With LDA, we obtain for trinickel aluminide (Fm-3m) a density of states N(E) averaged over approximately E_F ± 0.4 eV of 0.918 states/eV per atom.
With r²SCAN, we obtain for Zr_Ti in HfTiVN3 (P-3m1) (16.7% Zr doping) a density of states N(E) averaged over approximately E_F ± 0.4 eV of 0.511 states/eV per atom.